| Compound | Theory | Remark | Result |
|---|---|---|---|
| isolated Pb adatom on Pd(100) | r2SCAN+rVV10 | this method missed its lab check on barriers; the slab's magnetism may be an artefact | E_d (hopping, easiest direction) 0.692 eV; exchange diffusion barrier with a surface atom 1.085 eV |
| isolated Mg adatom on Ta(100) | RPBE | the same calculation in r2SCAN+rVV10 missed its lab check on barriers | E_d (hopping, easiest direction) 0.412 eV |
| single Y adatom on TiN(111) with 1 ML of O occupying the sites of the next N layer | rev-vdW-DF2 | the same calculation in r2SCAN+rVV10 missed its lab check on barriers; an idealized termination | E_d (hopping, easiest direction) 0.828 eV |
| adsorbed Co monomer on O-modified Cu(100) (¼ ML O) | r2SCAN+rVV10 | not checked against measurements; the added element's arrangement is assumed | E_d (hopping, easiest direction) 1.112 eV |
| isolated Ti atom on a single MoSe2 layer | DFT-PBEsol | the same calculation in r2SCAN+rVV10 missed its lab check on barriers; a closer site of lower spin may have been missed | E_d (hopping, easiest direction) 0.614 eV |
| a single Ge adatom on bare NiSi(010), in the setting Pnma, whose b is the shortest axis | r2SCAN+rVV10 | this method missed its lab check on barriers; probably depends on the cell's size; the thin slab distorts; the surface is metastable, as it has a lower form | E_d (hopping, easiest direction) 0.793 eV; E_a for hopping along the second-fastest diffusion direction 1.033 eV |
| a single Ag adatom on monolayer 1T-HfS2 | DFT-PBEsol | the same calculation in r2SCAN+rVV10 missed its lab check on barriers | E_d (hopping, easiest direction) 0.200 eV |
| isolated Ag adatom on Zn(0001) | RPBE | the same calculation in r2SCAN+rVV10 missed its lab check on barriers | E_d (hopping, easiest direction) 0.068 eV |
| single In atom adsorbed on Si(111) with a monolayer of Cl (one atop each top-layer Si atom) | rev-vdW-DF2 | the same calculation in r2SCAN+rVV10 missed its lab check on barriers | E_d (hopping, easiest direction) 0.113 eV |
| a single W adatom on Al(111) with Mg in a quarter of its top layer | r2SCAN+rVV10 | not checked against measurements; the adatom is metastable, as it's lower once it enters or rearranges the surface; functionals disagree on its spin; the added element's arrangement is assumed | E_d (hopping, easiest direction) 0.562 eV |
| isolated Sn adatom on Mg(0001) | r2SCAN+rVV10 | this method missed its lab check on barriers | E_d (hopping, easiest direction) 0.044 eV |
| single W adatom on a 1-ML pseudomorphic Ru overlayer on Ir(111) | RPBE | not checked against measurements; the added element's arrangement is assumed | E_d (hopping, easiest direction) 0.602 eV |
| Co/1T-PtS2 monolayer (single adatom) | rev-vdW-DF2 | the same calculation in r2SCAN+rVV10 missed its lab check on barriers | E_d (hopping, easiest direction) 0.245 eV |
| a single H adatom on bare anatase TiO2(101) | HSE06//r2SCAN+rVV10 | the same calculation in r2SCAN+rVV10 missed its lab check on barriers; the program warned about an electronic state | E_d (hopping, easiest direction) 0.890 eV; E_a for hopping along the second-fastest diffusion direction 1.449 eV |
| isolated F adatom on Au(111) | r2SCAN+rVV10 | this method missed its lab check on barriers | E_d (hopping, easiest direction) 0.104 eV |
| Si/1T-SnS2 monolayer (single adatom) | r2SCAN+rVV10 | this method missed its lab check on barriers; may depend on the cell and k-mesh | E_d (hopping, easiest direction) 0.327 eV |